Calculated properties

Within PBEsol on HSE06 geometries, Nb on Hf's site next to interstitial H in monoclinic HfO2 [P21/c] (charge +1, spin 1/2, about C1 symmetry, nucleus: Hf with 7 O at 2.04 to 2.24 Å, 3.41 Å from the atom with the most spin) (remark: hardly checked against measurements for such a metal; the isotropic part lacks core polarization) is found to have an isotropic ¹⁷⁷Hf hyperfine coupling a of 9.85 MHz and an axial ¹⁷⁷Hf hyperfine coupling b (A∥ = a + 2b) of 0.29 MHz.

Within RPBE//r2SCAN+rVV10, the reaction Ni(TMEDA)* + 2 Cl* → NiCl2(TMEDA)(g) (TMEDA = tetramethylethylenediamine) at the added Ni atom (originally bonded to 4 Cl) on NiCl2(10-14) + 1 NiCl2 unit (lateral cell area of 1.44 nm²) (remark: not checked against measurements) is found to have a desorption energy of the etch product of 0.19 eV.

a monolayer of NbOI2-structured NbOFCl with its F above and its Cl below (lowest-energy structure from a 1×1 supercell search, polar-phase lattice, space group P2) was studied in r2SCAN+rVV10 (remark: not checked against measurements; only roughly relaxed, and may have returned to the polar or another known form), where its energy relative to the polar form equals 1 meV per 8-atom cell, its magnitude of the electrostatic potential step across it equals 0.98 V and its thickness between its outer atomic planes equals 3.51 Å.

CHCHCHCHC* → CHCCHCHC* + H*, Al/Cu-terminated η2-CuAl(001), axes b < c < a was studied in harmonic transition-state theory on r2SCAN+rVV10//rev-vdW-DF2 (remark: the same calculation in rev-vdW-DF2 missed its lab check on barriers), where its log10 of the forward rate constant in s⁻¹ (200 °C) equals -1.3, its log10 of the forward rate constant in s⁻¹ (300 °C) equals 1.2, its log10 of the forward rate constant in s⁻¹ (400 °C) equals 3.0 and its log10 of the backward rate constant in s⁻¹ (300 °C, per site at unit coverages) equals 4.2.

thermal ALD of NiSi on Ni/Si-terminated NiSi(010) (axes b < a < c) from Ni(CH2CHCH2)2, then SiHCl3, then H2 (doses: 10 Pa for 2 s then 100 Pa for 10 s then 100 Pa for 10 s, with 5 s purges) was studied in a mean-field microkinetic model on optB88-vdW//rev-vdW-DF2 (worse than guessing on published processes) (remark: this model missed its lab check; growth from the precursor alone may be false; the precursor already loosens a ligand as it lands; the model has no sink for the precursor's carbon, so any that stays limits growth; saturation is unsure, as dense layers rebuild the surface; unlimited, CVD-like growth from an endless supply of gas, off the film's composition, with solid C favoured), where its net Ni growth per cycle (200 °C) equals 1.5 atoms/nm², its net Si growth per cycle (200 °C) equals 0.20 atoms/nm², its net Ni growth per cycle (300 °C) equals 98 atoms/nm², its net Si growth per cycle (300 °C) equals 0.72 atoms/nm², its net Ni growth per cycle (400 °C) equals 5300 atoms/nm² and its net Si growth per cycle (400 °C) equals 2.8 atoms/nm².

Within HSE06-D3(BJ), the band of the antisymmetric N-H stretch of weakly hydrogen-bonded NH2 bonded to Hf and Si (one mode per cell) at the reacting site after the step N-H* + HfCl4 → N-HfCl3* + HCl on SiO2(101) (α-cristobalite, 4.9 NH2/nm²) (lateral cell size 1.6 nm²) (remark: such values missed their lab check in r2SCAN+rVV10; one of several forms of this termination; the product may have lower forms) is found to have a harmonic wavenumber of 3527 cm-1.

the reaction SiF2N(CH3)2* → SiFN(CH3)2* + F* on Co/Si-terminated CoSi2(110) was studied in RPBE//rev-vdW-DF2 (remark: not checked against measurements; the surface itself rearranges), where its reaction energy (each species adsorbed separately) equals 0.79 eV.

Within r2SCAN+rVV10, F adsorbed on clean Au(100), coverage 23.8 nm⁻² (lateral cell area of 1.34 nm²) (remark: a rebuilt layer, which a real surface needn't reach) is found to have a mean Bader charge before the modification (lifted surface Au bonded to 4 F of the added atoms) of -0.05 e, a mean Bader charge after the modification (lifted surface Au bonded to 4 F of the added atoms) of 1.54 e, a mean length of the intact back bonds to Au before the modification (lifted surface Au bonded to 4 F of the added atoms) of 2.900 Å and a mean length of the intact back bonds to Au after the modification (lifted surface Au bonded to 4 F of the added atoms) of 3.587 Å.

An O atom (bonded to 2 Si at 1.60 to 1.70 Å with an angle of 132°; 3.4 Å from the defect's centre; 1.7 Å into the Si0.5Ge0.5 from the interface) at interstitial H (charge -1; 3.3 Å into the Si0.5Ge0.5 from the interface) in a stack of film of SiO2 on (001) Si0.5Ge0.5 fully strained to Si was studied in r2SCAN ΔSCF on HSE06 geometries (remark: atoms' shifts narrowly missed their lab check; one small model of the interface; the alloy is an ordered stand-in; includes this model's interface dipole), where its core-level O 1s binding-energy shift (relative to the mean line inside the amorphous SiO2 without the defect) equals -2.70 eV.

Within rev-vdW-DF2//r2SCAN+rVV10, the reaction Mg(dmae)2* + 2 H* (on O) → Mg vacancy holding 2 H + Mg(dmae)2(g) (dmae = 2-dimethylaminoethoxide) at a top Mg atom (originally bonded to 5 O) on bare MgO(100) (1.41 nm² cell) (remark: not checked against measurements; a state may be metastable; crowded by its periodic images) is found to have a desorption energy of the etch product of 3.02 eV.

Within DD-PBE0 on HSE06 geometries, the Mg_Zr–Ti_Zr complex in monoclinic ZrO2 [#14] (charge -1, spin 1/2, about C1 symmetry, nucleus: Mg with 6 O at 2.10 to 2.27 Å, part of the defect, 2.17 Å from the atom with the most spin) (remark: this charge is never the stable one) is found to have a quadrupole coupling eQVzz/h of ²⁵Mg of -6.09 MHz and a net spin on the atom (in its Voronoi cell) of -0.003 electrons.

An O atom (bonded to 3 In and 1 Ga at 2.07 to 2.27 Å) in amorphous mixed oxide of indium, gallium and zinc in the atomic proportions 3:2:1 (melt-quench model no. 7, without defects) was studied in r2SCAN with semicore states (remark: such values missed their lab check; a learned potential made the glass), where its quadrupole coupling C_Q of ¹⁷O equals 2.70 MHz.

Within HSE06 hybrid DFT, HfO2 (polar orthorhombic, No. 29) doped with Mg and W on 6.25% and 6.25% of the cation sites respectively (no applied stress, random alloy modelled by one Hf28Mg2W2O64 SQS, single-domain, axis convention: 1 the longest axis, 3 parallel to P on the fluorite-referenced branch) (remark: not checked against measurements) is found to have an elastic constant C44 of 91 GPa, an elastic constant C55 of 76 GPa and an elastic constant C66 of 117 GPa.

The reaction GeH3SiH3(g) + H* → SiH3* + GeH4(g) (exchange with a surface group; the molecule's Si atom gives one of its own H atoms to the leaving group, and takes the surface's) at a surface Ge atom next to Si on 2×1-reconstructed silicon (001) surface passivated with hydrogen (periodic cell with a 2.36 nm² cross section) was studied in r2SCAN+rVV10 (remark: not checked against measurements), where its activation barrier (from the adsorbed state) equals 1.99 eV, its transition-state energy (relative to the separated reactants) equals 1.63 eV, its reverse barrier (from the adsorbed products) equals 2.05 eV and its overall barrier (largest rise from any state to a later one, desorption included) equals 1.99 eV.

A surface Co atom (bonded to 9 Co, and to Ga of the adsorbate; level with the adsorbate-free surface's top heavy atom; one of 3 alike) beside reacted GaCl3 (split into ClGa (on Co) and 2 × Cl (on Co)) on clean Co(0001) (surface concentration Γ = 1.19 nm⁻²) was studied in r2SCAN ΔSCF on r2SCAN+rVV10 geometries (remark: its lab check passed, but had no case like this; other products may be lower; about the mean of a spin-split line), where its core-level Co 2p3/2 binding-energy shift (relative to the substrate's own line) equals -0.07 eV, its initial-state part of the Co 2p3/2 shift (relative to the substrate's own line) equals -0.13 eV and its final-state (screening) part of the Co 2p3/2 shift (relative to the substrate's own line) equals 0.06 eV.

the decomposition of SiI2* into SiI* and I* over the Mo/Si-terminated (110) facet of MoSi2 in its tetragonal phase was studied in harmonic transition-state theory on r2SCAN+rVV10//rev-vdW-DF2 (remark: the same calculation in rev-vdW-DF2 missed its lab check on barriers; the saddle has no imaginary mode on a rigid slab), where its log10 of the forward rate constant in s⁻¹ (200 °C) equals 12.4, its log10 of the forward rate constant in s⁻¹ (300 °C) equals 12.3, its log10 of the forward rate constant in s⁻¹ (400 °C) equals 12.3, its log10 of the backward rate constant in s⁻¹ (300 °C, per site at unit coverages) equals 9.0 and its log10 of the reaction probability per collision from the gas (300 °C) equals 0.0.

Sc in place of one Si atom 3.1 Å below the Ni-terminated δ-Ni2Si(100) surface (axes b < a < c) was studied in rev-vdW-DF2 (remark: this method missed its lab check on pure metals; the clean slab may be magnetic; run without spin, though it may be magnetic; metastable, as a structure with a displaced host atom lies lower), where its substitution energy (Sc taken from solid Sc, Si returned to solid Si) equals 0.77 eV.

Within RPBE on rescaled r2SCAN geometries, a freestanding [2-1-10]-oriented nanowire, 0.76 nm in diameter, of Pd2Al3 [#164] (12 atoms per unit cell, composition Al7Pd5, T = 300 K, transport along the wire axis) (remark: not checked against measurements; partly reconstructed from the ideal cut) is found to have a ballistic conductance (Fermi level shifted by -0.2 eV) of 2.49 G₀, a ballistic conductance (Fermi level shifted by -0.1 eV) of 2.17 G₀, a ballistic conductance (Fermi level shifted by +0.1 eV) of 3.10 G₀ and a ballistic conductance (Fermi level shifted by +0.2 eV) of 3.23 G₀.

Ga on As's site next to Zn on Ga's site in zinc-blende GaAs [F-43m] (charge 0, spin 1/2, about Cs symmetry, nucleus: Ga with 1 Ga at 2.40 Å and 3 As at 2.44 to 2.49 Å, 2.4 Å from the atom with the most spin) was studied in r2SCAN on HSE06 geometries (remark: probably depends on the cell's size; rough, as it's sensitive to the k-mesh; the isotropic part lacks core polarization; in a test radical the isotropic part was over 25% off the all-electron value), where its isotropic ⁶⁹Ga hyperfine coupling a equals -52.3 MHz and its axial ⁶⁹Ga hyperfine coupling b (A∥ = a + 2b) equals -1.35 MHz.

Within HSE06 on r2SCAN geometries, an O atom (bonded to 2 In and 1 Ga; 3.96 Å from the defect) at an O vacancy (charge 0; the missing O was bonded to 3 Ga; nearest metals Ga at 1.4 Å, Ga at 1.9 Å, Ga at 2.3 Å, In at 3.4 Å and Ga at 3.7 Å) in In-Ga-O in the amorphous phase (In:Ga at. ratio 1:1) (remark: such values missed their lab check; a learned potential made the glass) is found to have a quadrupole coupling C_Q of ¹⁷O of 6.49 MHz.

LuPdGe [Imm2] (r2SCAN structure, axes a < c < b) was studied in HSE06 + Boltzmann transport with a constant mean free path (remark: the same calculation in r2SCAN missed its lab check; so anisotropic that a polycrystal's value can lie far from the mean), where its ordinary weak-field Hall coefficient at 295 K (negative if electron-like) (field along a) equals 0.461 ×10⁻¹⁰ m³/C, its ordinary weak-field Hall coefficient at 295 K (negative if electron-like) (field along b) equals 6.85 ×10⁻¹⁰ m³/C, its ordinary weak-field Hall coefficient at 295 K (negative if electron-like) (field along c) equals 3.33 ×10⁻¹⁰ m³/C and its ordinary weak-field Hall coefficient at 295 K (negative if electron-like) (averaged over directions) equals 3.55 ×10⁻¹⁰ m³/C.

Within LAK on r2SCAN geometries, an O atom (bonded to 2 Ga and 1 Zn; 3.10 Å from the defect) (the lower in coupling of 2 such) at an O vacancy (charge 0; the missing O was bonded to 1 Ga and 3 Zn; nearest metals Zn at 1.4 Å, Zn at 1.8 Å, Zn at 2.1 Å, Ga at 2.2 Å and Ga at 3.5 Å) in amorphous Ga-Zn oxide (Ga:Zn = 1:1) (remark: such values missed their lab check; a learned potential made the glass; the sign means little, as η is near 1) is found to have a quadrupole coupling C_Q of ¹⁷O of 4.97 MHz.

Within r2SCAN meta-GGA, a Pt_i center in 4H-SiC [#186] (4H, neutral charge state) is found to have an on-site force constant of Pt (softest direction) of 13.4 eV/Å², an on-site force constant of Pt (intermediate direction) of 31.8 eV/Å² and an on-site force constant of Pt (stiffest direction) of 50.4 eV/Å².

A Cd_Al center in Ti2AlN [#194] was studied in r2SCAN meta-GGA (remark: not checked against measurements), where its solution energy (against bulk Cd and bulk Al) equals 1.01 eV.